First-principles data

transition-state theory on r²SCAN+rVV10 predicts that one Ar atom in compacted amorphous SiO2 (in the ring of 7 Si and 7 O forming one cell's limiting constriction, whose centre lies 1.83 Å from the nearest atom of the undistorted network, shortest contact 2.43 Å for Ar···O) (remark: not checked against measurements; the glass is a bond-switching model; uncertain by an order of magnitude or more; a real film may be far more permeable) has a log₁₀[P/(mol m⁻¹ s⁻¹ Pa⁻¹)] (that cell, dilute gas, 25 °C) of -66.1, a log₁₀[P/(mol m⁻¹ s⁻¹ Pa⁻¹)] (that cell, dilute gas, 200 °C) of -47.0, a log₁₀[P/(mol m⁻¹ s⁻¹ Pa⁻¹)] (that cell, dilute gas, 400 °C) of -37.3 and a log₁₀[P/(mol m⁻¹ s⁻¹ Pa⁻¹)] (that cell, dilute gas, 900 °C) of -27.5.
transition-state theory on PBE0-D3(BJ) on r²SCAN+rVV10 geometries predicts that one Xe atom in porous OSG (SiCOH) network of composition Si27C18O45H54 with three Si atoms for every two methyl groups (remark: not checked against measurements; the glass is a bond-switching model; uncertain by an order of magnitude or more; a real film may be far more permeable; in some cells the gas only turns or shifts at the saddle, or one of the path's saddles is unconfirmed, so the barrier may be too low, or the top is approximate, as no saddle converged) has a common logarithm of the infinite-dilution permeability in mol m⁻¹ s⁻¹ Pa⁻¹ at T = 25 °C (median of 5 supercells) of -11.7, a common logarithm of the infinite-dilution permeability in mol m⁻¹ s⁻¹ Pa⁻¹ at T = 200 °C (median of 5 supercells) of -12.4 and a common logarithm of the infinite-dilution permeability in mol m⁻¹ s⁻¹ Pa⁻¹ at T = 400 °C (median of 5 supercells) of -12.8.
transition-state theory on r²SCAN+rVV10 gives one Cl2 molecule in amorphous silicon oxycarbide with 9% C and no H (modelled as Si42C10O64) (at one cell's bottleneck, in a ring of 9 Si and 9 O atoms, centred 2.43 Å from the nearest atom of the undisturbed glass, closest contact Cl to O 2.63 Å) (remark: not checked against measurements; the glass is a bond-switching model; may hold only below about 10^2 Pa; for the intact gas, which may also react with the glass; uncertain by an order of magnitude or more; a real film may be far more permeable) a log₁₀[P/(mol m⁻¹ s⁻¹ Pa⁻¹)] (that cell, dilute gas, 25 °C) of -28.0.
transition-state theory on r²SCAN+rVV10 gives one CO2 molecule in amorphous SiOCN (hydrogen content 11 at.%, cell composition Si40O40N18C10H14) (one simulation cell's bottleneck, Si10C3O7 ring, centered 1.48 Å from the closest atom of the pristine glass, closest contact O···H = 2.06 Å) (remark: not checked against measurements; the glass is a bond-switching model; for the intact gas, which may also react with the glass; uncertain by an order of magnitude or more; a real film may be far more permeable) a log₁₀[P/(mol m⁻¹ s⁻¹ Pa⁻¹)] (that cell, dilute gas, 200 °C) of -22.4 and a log₁₀[P/(mol m⁻¹ s⁻¹ Pa⁻¹)] (that cell, dilute gas, 400 °C) of -20.4.
transition-state theory on r²SCAN+rVV10 gives one NH3 molecule in amorphous SiBCN (hydrogen content 8 at.%, cell composition Si28B24N54C8H10) (at the bottleneck in one glass model, encircled by 3 Si, 4 B, 1 C and 6 N atoms, centred 1.67 Å from the closest atom of the undistorted host, tightest contact 1.84 Å from guest H to host N) (remark: not checked against measurements; the glass is a bond-switching model; may hold only below about 10^-8 Pa; for the intact gas, which may also react with the glass; a lower path may be missing; uncertain by an order of magnitude or more; a real film may be far more permeable) a log₁₀[P/(mol m⁻¹ s⁻¹ Pa⁻¹)] (that cell, dilute gas, 25 °C) of -44.8.
transition-state theory on r²SCAN+rVV10 predicts that one HCl molecule in 7 at.% F-doped silica glass (SiOF) modeled as Si36F8O68 (bottleneck geometry for a single cell: centre to nearest atom of the empty glass 2.53 Å, shortest guest–glass separation H···F 1.75 Å) (remark: not checked against measurements; the glass is a bond-switching model; uncertain by an order of magnitude or more; a real film may be far more permeable) has a log₁₀[P/(mol m⁻¹ s⁻¹ Pa⁻¹)] (that cell, dilute gas, 200 °C) of -18.1, a log₁₀[P/(mol m⁻¹ s⁻¹ Pa⁻¹)] (that cell, dilute gas, 400 °C) of -17.1 and a log₁₀[P/(mol m⁻¹ s⁻¹ Pa⁻¹)] (that cell, dilute gas, 900 °C) of -15.9.
transition-state theory on PBE0-D3(BJ) on r²SCAN+rVV10 geometries gives one N2 molecule in Si2N2O with an amorphous structure (remark: not checked against measurements; a learned potential made the glass; for the intact gas, which may also react with the glass; uncertain by an order of magnitude or more; a real film may be far more permeable) a common logarithm of the infinite-dilution permeability in mol m⁻¹ s⁻¹ Pa⁻¹ at T = 25 °C (median of 5 supercells) of -91.5, a common logarithm of the infinite-dilution permeability in mol m⁻¹ s⁻¹ Pa⁻¹ at T = 200 °C (median of 5 supercells) of -63.4, a common logarithm of the infinite-dilution permeability in mol m⁻¹ s⁻¹ Pa⁻¹ at T = 400 °C (median of 5 supercells) of -49.1 and a common logarithm of the infinite-dilution permeability in mol m⁻¹ s⁻¹ Pa⁻¹ at T = 900 °C (median of 5 supercells) of -34.6.
transition-state theory on PBE0-D3(BJ) on r²SCAN+rVV10 geometries gives one Ne atom in OSG network (SiCOH) of composition Si22C22O33H66 with as many CH3 groups as silicon atoms (remark: not checked against measurements; the glass is a bond-switching model; uncertain by an order of magnitude or more; a real film may be far more permeable; in some cells the gas only turns or shifts at the saddle, or what the saddle joins is unconfirmed, or the barrier is only a lower bound for its path, or one of the path's saddles is unconfirmed, so the barrier may be too low) a common logarithm of the infinite-dilution permeability in mol m⁻¹ s⁻¹ Pa⁻¹ at T = 25 °C (median of 5 supercells) of -17.1, a common logarithm of the infinite-dilution permeability in mol m⁻¹ s⁻¹ Pa⁻¹ at T = 200 °C (median of 5 supercells) of -15.6 and a common logarithm of the infinite-dilution permeability in mol m⁻¹ s⁻¹ Pa⁻¹ at T = 400 °C (median of 5 supercells) of -14.9.
transition-state theory on r²SCAN on r²SCAN+rVV10 geometries predicts that one Kr atom in non-crystalline SiO2 with 1 mol of OH per 6 mol of Si (simulation cell Si36O75H6) (remark: not checked against measurements; the glass is a bond-switching model; may hold only below about 10^5 Pa; uncertain by an order of magnitude or more; a real film may be far more permeable) has a common logarithm of the infinite-dilution permeability in mol m⁻¹ s⁻¹ Pa⁻¹ at T = 25 °C (median of 5 supercells) of -42.2.